Calculations on the Ir_Si defect in 4H-SiC (4H polytype, Si(h) site, q = +1, no phonon-carrier scattering, defect concentration 1×10²⁰ cm⁻³, T = 300 K, RTA) with PBEsol (partly with r2SCAN force constants) + T-matrix and Boltzmann transport (remark: the same calculation in r2SCAN missed its lab check on dopants that give free carriers; the defect's scattering is probably a little low; from a small supercell, whose images affect the defect strongly; the force constants are rough) yield a 50% accumulation frequency of the lattice thermal conductivity of 6.0 THz and a Λph at 50% cumulative κph of 91 nm.
With r2SCAN + T-matrix and Boltzmann transport, we obtain for the In_Ga defect in α-Ga₂O₃ in R-3c (neutral defects, 1 × 10²⁰ cm⁻³, 300 K, RTA) (remark: this method missed its lab check) a 50% accumulation frequency of the lattice thermal conductivity of 2.5 THz and a Λph at 50% cumulative κph of 66 nm.
With r2SCAN + T-matrix and Boltzmann transport, we obtain for the C_N defect in wurtzite AlN in P6₃mc (RTA solution at 300 K, charge-neutral centers with 1 unpaired electron, N_def = 1×10^20 cm^-3) (remark: this method missed its lab check; leaves out scattering by the defect's spin or reorientation) a 50% accumulation frequency of the lattice thermal conductivity of 7.3 THz and a Λph at 50% cumulative κph of 54 nm.
Calculations on a vacancy on C's site in C in Fd-3m (charge +2, no free-carrier scattering, 1e20 defects/cm³, 300 K, relaxation-time approximation) with PBEsol (partly with r2SCAN force constants) + T-matrix and Boltzmann transport (remark: the same calculation in r2SCAN missed its lab check on dopants that give free carriers; from a small supercell, whose images affect the defect strongly; a lower structure may have been missed; this charge state may not be the stable one) yield a 50% accumulation frequency of the lattice thermal conductivity of 5.4 THz and a Λph at 50% cumulative κph of 1400 nm.